Calculated properties

| compound | system | functional | remark | Bader charge of the reacting Si atom at the transition state [e] | Bader charge of the reacting O atom at the transition state [e] | Bader charge of the reacting Mo atom at the transition state [e] | Bader charge of the reacting Cl atom at the transition state [e] |
|---|---|---|---|---|---|---|---|
| a-SiO2 (4.1 OH/nm²) | reaction [CHO2]* + MoCl5 → Cl* + [CHO2]MoCl4 at a full inhibitor layer of HCOOH (bound by HCOOH + OH* → CHO2* + H2O; 4.1 per nm²), less one molecule per cell,, 1.45 nm² cell | r2SCAN+rVV10 | an unconfirmed saddle; one patch of a glass that a learned potential made; the slab has a lower form | 3.30 | -1.34 | 2.16 | -0.70 |